DFT results

- tetragonal ordered GeS$_{0.2}$Se$_{0.6}$Te$_{0.2}$ in I4mm: HISS electron effective mass m* 0.21 m_e
- monoclinic RaS$_{2}$ in C2/c: HSE06 (remark: doubtful) electron effective mass m* 0.50 m_e